When the BaHgTe2(110) surface [Pa-3] is calculated with r²SCAN+rVV10, the surface energy σ is 0.48 J/m2.